low-density amorphous InGaZnO$_{4}$ (4.75 g/cm³), In atom (bonded to 5 O; 3.32 Å from the defect) at interstitial H (charge -1; as H on metal; nearest metals Zn at 1.7 Å, In at 2.2 Å, In at 2.2 Å, Ga at 2.9 Å and In at 3.3 Å) / LAK on r2SCAN geometries (remark: such values missed their lab check, which had only other elements; a learned potential made the glass; usually not the lowest form at this charge; includes a lasting rearrangement of the glass) / quadrupole coupling constant C_Q of ¹¹⁵In -171 MHz